Calculated properties

Q: What does PET-OMAD-S (machine-learned potential) give for the (010) surface of HfTi2N2 (Immm) (8.2 Å film)?
A: The specific surface energy is 1.83 J/m².

Task: estimate the r2SCAN result for a V_{C}⁰ center in tetragonal MoSiC₂ (P4̄m2) (32-atom supercell).
Answer: mean outward displacement of first-shell atoms from the defect site -0.182 Å and maximum displacement of a host atom from its unrelaxed position 0.356 Å

Task: estimate the LDA result for rhombohedral potassium iridium selenide (KIrSe₂) (R3̄m).
Answer: harmonic average of the effective mass of holes over crystal directions 0.818 mₑ

Task: estimate the r2SCAN result for a Ga_{Zn} center in rhombohedral Mg-Zn compound Mg₅Zn (R32) (1/8 substitution).
Answer: DOS within ~0.4 eV of EF 0.314 states/eV per atom

Task: estimate the PBEsol result for a V_{C}⁰ center (site 2 of 6) in trigonal Ta₃MoSi₂C₆ (P3m1) (48-atom supercell).
Answer: DOS within ~0.4 eV of EF 0.419 states/eV per atom

Q: What does MN15-L give for cubic titanium gallium nitride (Ti₃Ga₂N) (P4₁32)?
A: The DOS within ~0.4 eV of EF is 0.655 states/eV per atom.

Q: What does PBEsol give for tetragonal Hf-Ta-Al compound HfTa₂Al₂ (P4/mbm)?
A: The wavenumber of the lowest-lying optical phonon at the Brillouin zone centre (negative if imaginary) is 85.84 cm⁻¹.

Q: What does r2SCAN give for tetragonal Au₈SiGeO₈ (P4̄)?
A: The me* is 0.79 mₑ.

Q: What does r2SCAN-L give for a neutral Zr vacancy (next to 1 C and 2 O) in Zr4CO (P2/m) (24-atom cell, from the pure elements) (remark: doubtful: it includes the strain energy of another functional's geometry)?
A: The formation energy E_f is 2.94 eV.

Task: estimate the PBEsol+SOC result for a Re_{Al} center in monoclinic tungsten aluminum oxide (WAlO₄) (C2/m) (1/8 substitution) (remark: doubtful: the moment doesn't fit the electron count, so bands are partly filled on this k-mesh).
Answer: net spin magnetization integrated over the cell 2.245 Bohr magnetons, largest atomic spin magnetic moment 1.766 Bohr magnetons and largest magnitude of the atomic orbital moment μL 0.008 Bohr magnetons

Task: estimate the optB88-vdW result for Y substituting for Mg in chalcopyrite MgSiAs2 (I-42d) (1 in 16) (remark: doubtful: the moment doesn't fit the electron count, so bands are partly filled on this k-mesh).
Answer: net spin magnetization integrated over the cell 0.500 Bohr magnetons and largest atomic spin magnetic moment 0.220 Bohr magnetons

Q: What does r2SCAN give for trigonal platinum silver telluride (Pt₂AgTe₃) (P3̄m1)?
A: The cell length a is 7.965 Å and the lattice parameter c is 5.367 Å.